Computed values

The (110) surface plane of D03 Fe$_{3}$Ge (8.0 Å slab) was studied in DFT (LDA), where its magnetic moment per atom equals 1.54 μB/atom.
Within DFT (LDA), the (10$\bar{1}$0) surface plane of Pt$_{5}$Fe (space group P$\bar{6}$2m) (4.1 Å slab) is found to have a magnetic moment per atom of 0.90 μB/atom.
Within DFT-PBEsol, Pt$_{3}$RhIr$_{3}$Fe$_{2}$ (space group Cm) (remark: not the ground state) is found to have a magnetic moment per atom of 0.65 μB/atom.
The (101) surface plane of Ru$_{3}$VGe$_{2}$ (space group P4/mmm) (5.7 Å slab) was studied in DFT-PBEsol, where its magnetic moment per atom equals 0.00 μB/atom.
Within HSEsol, the (010) surface of Ti2WCo3Ge3 (space group Amm2) (20.9 Å film) is found to have a magnetic moment per atom of 0.44 μB/atom.
Within DFT (r2SCAN), Cr$_{2}$TiO$_{6}$ (space group P$\bar{3}$1m) is found to have a magnetic moment per atom of 0.44 μB/atom.
Within DFT-PBEsol, a (10-10) film of CoNiGe (about 11 Å thick (on the ordered crystal's own axes), with Pt for the outermost Co) is found to have a magnetic moment per atom of 0.04 μB/atom.
Within r2SCAN+D3(BJ), Hf3VS2Se6 (space group Cm) is found to have a magnetic moment per atom of 0.09 μB/atom.
The (11$\bar{2}$0) surface plane of CrCsTe$_{2}$ (space group R$\bar{3}$m) (8.3 Å slab) was studied in DFT (r2SCAN), where its magnetic moment per atom equals 0.75 μB/atom.
ReTl$_{2}$Cl$_{6}$ (space group Fm$\bar{3}$m) was studied in DFT (r2SCAN) (remark: not the ground state), where its magnetic moment per atom equals 0.33 μB/atom.
Gd2CoAl4Ge2 (space group I4/mmm) was studied in HSE12s, where its magnetic moment per atom equals 1.58 μB/atom.
OsHBrCl$_{5}$ (space group Cm) was studied in DFT (LDA), where its magnetic moment per atom equals 0.00 μB/atom.